{"compound": "tetragonal Bi2AgRh2Mg5", "space_group": "No. 127", "method": "DFT (r2SCAN)", "L*": 85, "CIELAB red-green coordinate a*": -1, "CIELAB b*": 3, "CIELAB chroma C*": 3}
{"compound": "orthorhombic Al2Ca3Ge3", "space_group": "No. 63", "method": "DFT (r2SCAN)", "L*": 76, "CIELAB red-green coordinate a*": -2, "CIELAB b*": -5, "CIELAB chroma C*": 5}